- Ni2BaSi (100) [Pmmn], 8.0 Å slab: DFT (r2SCAN) calculated energy gap 0.00 eV
- Ni4NbP2 (001) [P4_2/mnm], 5.3 Å slab: PBEsol+DMFT calculated energy gap 0.00 eV